compound	symmetry	functional	average linear thermal expansion coefficient at 300 K (machine-learning potential) [ppm/°C]	MLIP-predicted mean CLTE, 300 K to 1000 K [ppm/°C]	average Grüneisen parameter at 300 K from a machine-learning potential	thermal pressure coefficient αK_T at 300 K (MLIP) [MPa/K]	αa(300 K) from a machine-learned interatomic potential [ppm/°C]	linear thermal expansion coefficient along the b axis at 300 K from a machine-learned potential [ppm/°C]
PmPd5P	P4/mmm	a learned potential, quasi-harmonic to first order, on a structure that the potential relaxed and DFT didn't	10.9	11.3	2.10	5.07	11.3	11.3